Computed values

α-quartz SiO2 (P3221), -4.5% biaxial strain in the (0001) plane / Tersoff (force field) / E_strain: 18.67 meV per atom / half-trace of the in-plane stress tensor (compression negative): -4.840 GPa
zinc-blende cadmium(II) telluride (No. 216) / HSE06@PBE / computed lowest direct band-gap energy E_dir: 1.458 eV; vs experiment: band gap = 1.45 eV (cubic)
intermetallic Zr₂FeAu₃ (No. 166) / GGA-PBEsol (remark: doubtful) / ΔH_f: -0.17 eV/atom
Mg6S2SeTe3 (Cm) / SevenNet-0 (machine-learned potential) / lowest zone-centre optic mode frequency (negative when imaginary): 46.52 1/cm
Fe4Ni (Fmmm), +1% biaxial strain in the (001) plane / MACE-MPA-0 (machine-learned potential) / E_strain: 2.377 meV per atom / half-trace of the in-plane stress tensor (compression negative): 3.165 GPa
Y₂Sc₂AlInAs₆ (No. 10) / GGA-PBEsol / computed E_g: 0.00 eV
intermetallic Eu₄YGa₁₅ (No. 166) / PBE+U / ΔH_f: -0.37 eV/atom
Ga4TeSeS2 (P3m1) / PBE+D3 / reciprocal of the direction-averaged inverse hole effective mass: 0.261 m₀
Ti₂CN (No. 65), +3% shear deformation between [100] and [010] / LAK / DOS within ~0.4 eV of E_F: 0.291 states/eV per atom
FeGeSi (No. 46), spins antiparallel between neighbouring (001) planes / GGA-PBEsol / lattice parameter a: 4.793 Å / b lattice parameter: 5.685 Å / cell parameter along the c axis: 5.677 Å / D_calc: 6.723 g/cm³ / average nearest-neighbor distance: 2.427 Å
bismuth tetrathiophosphate (No. 82) / HSE03 / computed E_g: 1.35 eV
ordered Zr₀.₂₅Ti₀.₇₅O₂ (No. 21), +1.2% shear deformation between [100] and [010] / GGA-PBE (remark: doubtful: the cells may differ in a second way, such as a distortion that only some of them made, so their differences needn't come from the stated change) / reciprocal of the direction-averaged inverse hole effective mass: 2.608 m₀ / E_strain: 0.128 meV per atom / shearing stress: 0.406 GPa